First-principles data

crystal  system  theory  Wiberg bond index of the Sc–N bond to the leaving group  partial charge on the central Sc from IAO population analysis [e]  IAO atomic charge on the departing N atom [e]
the second transition state in the aqueous cleavage of the Sc-N bond of Sc(OH)2(H2O)-NHSc(OH)2(H2O) (a cluster model of ScN) by H3PO4  3 further explicit waters, etchant at 1 mol/L, a path on which the metal first binds the new group; at this point: Sc-N breaks and H transfer  ωB97M-V/SMD//B3LYP-D4  0.13  1.39  -0.99